Simulation summary

harmonic transition-state theory on optB88-vdW//rev-vdW-DF2 predicts that the surface reaction Ta(NH)F5(ads) + H(ads) → Ta(NH)F4(ads) + HF(ads) on N-terminated ε-TaN(10-11) (remark: the same calculation in rev-vdW-DF2 missed its lab check on barriers; freeing the products takes more than this barrier; the barrier may be far too high, as the path may not begin at the reactant's lowest pose; only an estimate, as no saddle converged; a reactant or product has no intact minimum) has a log10 of the forward rate constant in s⁻¹ (200 °C, per site at unit coverages) of -2.9, a log10 of the forward rate constant in s⁻¹ (300 °C, per site at unit coverages) of -0.2 and a log10 of the forward rate constant in s⁻¹ (400 °C, per site at unit coverages) of 1.7.

r2SCAN+rVV10 predicts that Ta(NtBu)(NEt2)3 adsorbed on Ru(0001), with a full layer of H in fcc hollows (coverage 0.63 per nm², intact) (remark: at best metastable, as a reacted form is lower in r2SCAN+rVV10) has a shortest nonbonded distance from adsorbate H to surface Ru of 2.73 Å, a largest change in Ta-N bond length on adsorption of -0.012 Å and a largest change in C-H bond length on adsorption of 0.011 Å.

B3LYP-D4/C-PCM predicts that the second intermediate in the aqueous cleavage of the Si-N bond of Si(CH3)2(NH2)-NHSiH3 (a cluster model of SiCN) by acid hydrolysis with H3O⁺ (3 further explicit waters, etchant at 1 mol/L, associative path; at this point: adduct) has a Si-N distance (bond to the leaving group) of 2.075 Å, a Si-O distance (new bond) of 1.673 Å and an angle between the new bond and the bond to the leaving group of 84 degrees.

RPBE//rev-vdW-DF2 gives the dissociation of adsorbed CH3NC(CH2)NCH2 into adsorbed CH3NCCH2 and CH2N on the Si-terminated NiSi2(111) surface an activation barrier from the adsorbed reactant of 0.93 eV.

PBE0-D3(BJ)//ωB97X-D3(BJ) predicts that the gas-phase ion-pair formation e⁻ + ZnEt(OtBu) → ZnEt⁻ + OtBu⁺ (rearranged) + e⁻ (remark: not checked against measurements) has a thermochemical threshold energy at 0 K of 8.80 eV.

HSE06 + transition-state theory with r2SCAN prefactors gives H interstitial defect in amorphous Ga2O3 (S4 (180-atom structural model)) (remark: a learned potential made the glass; the activation energy is too high, to judge by measurements) a log10 of the defect's diffusivity in cm²/s (charge +1, at 100 °C) of -17.1, a log10 of the defect's diffusivity in cm²/s (charge +1, at 200 °C) of -14.0, a log10 of the defect's diffusivity in cm²/s (charge +1, at 300 °C) of -11.9 and a log10 of the defect's diffusivity in cm²/s (charge +1, at 400 °C) of -10.5.

HSE06 hybrid DFT predicts that interstitial Ti (Ti_i) in c-silicon (charge +1, spin 3/2, about Td symmetry, nucleus: Si with 4 Si at 2.35 to 2.36 Å, 4.53 Å from the atom with the most spin, mean of 12 alike) (remark: the isotropic part lacks core polarization) has an isotropic ²⁹Si hyperfine coupling a of -2.02 MHz and an axial ²⁹Si hyperfine coupling b (A∥ = a + 2b) of -0.13 MHz.

rev-vdW-DF2 predicts that Cl adatoms on the Si-terminated (011) surface of PtSi (axes b < a < c) (supercell area of 1.58 nm²) has a work function (5.1 per nm²) of 5.50 eV, a mean Bader charge per adsorbate (5.1 per nm²) of -0.70 e, a work function (5.7 per nm²) of 5.52 eV, a mean Bader charge per adsorbate (5.7 per nm²) of -0.69 e, a work function (6.3 per nm²) of 5.53 eV and a mean Bader charge per adsorbate (6.3 per nm²) of -0.69 e.

GGA-PBEsol predicts that Mg-doped polar orthorhombic HfO2 (Pca2₁) with Mg on 3.12% of cation sites and charge-compensating vacancies on 1.56% of O sites (all stresses relaxed to zero, one SQS model Hf31MgO63, homogeneous (not domain-wall) switching with polar and spacer layers swapped) (remark: not checked against measurements; another path to the same state is lower) has a switching barrier of 97.2 meV per formula unit.

r2SCAN-D4//ωB97X-D3(BJ) gives the gas-phase dissociative electron attachment e⁻ + GaMe2(OtBu) → GaMe(OtBu) + CH3⁻ (remark: not checked against measurements) a thermochemical threshold energy at 0 K of 3.00 eV.

r2SCAN meta-GGA predicts that an O atom (bonded to 3 In and 1 Zn; 3.55 Å from the defect) at interstitial H (charge -1; as a hydroxyl; nearest metals Zn at 2.5 Å, Ga at 2.9 Å, In at 2.9 Å, Ga at 2.9 Å and In at 3.0 Å) in In-Ga-Zn oxide (amorphous, 3:1:2 metal atomic ratio) (remark: not checked against measurements; a learned potential made the glass; it may ionize in a larger cell; metals trap two of the electrons, and in HSE06 such forms are almost never as stable as charge +1; without the cell's charged background, about 0.2 eV higher per unit of positive charge; with the core hole its sign may differ) has an initial-state O 1s binding-energy shift (relative to its element's mean in the defect-free film) of 0.16 eV and an initial-state O 1s binding-energy shift (relative to the same atom without the defect) of 0.05 eV.

HSE06 ΔSCF on r2SCAN geometries gives a vacancy of Be next to a vacancy of O in wurtzite BeO (P63mc) (charge 0, atom: O with 3 Be at 1.54 to 1.56 Å, 1.8 Å from the defect) (remark: such values missed their lab check) a core-level O 1s binding-energy shift (relative to the perfect crystal) of -1.75 eV.